crystal & system & functional & remark & monolayer formation energy per molecule from the uncoated substrate and the vapor (negative values favorable) [eV] \\
\hline
pristine (111) facet of Al & ordered monolayer of the thiol C18H38S (R-SH → RS* + ½ H2, R = octadecyl), packing density 4.84 molecules/nm², 1 per supercell & r²SCAN+rVV10 on rev-vdW-DF2 geometries & not checked against measurements; a thicker slab binds a little more weakly & -2.53 \\
pristine (111) facet of Ir & ordered monolayer of the phosphonic acid C6H2F5O3P (R-PO(OH)2 → RPO3H* + ½ H2, R = pentafluorophenyl), packing density 2.62 molecules/nm², 1 per supercell & r²SCAN+rVV10 on rev-vdW-DF2 geometries & not checked against measurements; a thicker slab probably binds a little more strongly & -1.79 \\